Computed values

MgSc2O4 (Fd-3m)
functional: r2SCAN meta-GGA
shear elastic modulus: 81 GPa
Young's modulus E: 207 GPa

tetragonal Ga2Ni2Sr (I4/mmm, #139)
functional: r2SCAN meta-GGA
Wulff-averaged surface energy: 1.00 J/m²
relative area of the most exposed facet family in the Wulff construction: 38 %
Wulff shape flatness: 1.146
elongation of the equilibrium morphology: 1
sphericity (Wulff construction): 0.95
formation energy of a 5 nm nanoparticle: -0.252 eV atom⁻¹

barium tungsten oxide-II
functional: HSE06 hybrid DFT
cell volume per atom: 15.2 Å³ per atom

L21 GaNi2Sc(110) surface
functional: the study of adsorption in BEEF-vdW (on RPBE's structures)
BEEF-vdW ensemble standard deviation of the CO adsorption energy: 0.21 eV

L21 GaNi2Zr(331) surface, treated as non-magnetic
functional: DFT (PBEsol)
E_surf: 1.99 J/m²

Sc4Te2Se (R-3m)
functional: PBEsol, for its lowest face
surface formation energy per unit area: 0.44 J/m²
work function: 3.51 eV

orthorhombic ordered BaCd0.125Zn1.875O3(001) surface (Fmm2, #42)
functional: r2SCAN meta-GGA
E_surf: 0.91 J/m²

tetragonal As2LaOs2(100) surface (P4/nmm, #129)
functional: r²SCAN+rVV10
E_surf: 1.53 J/m²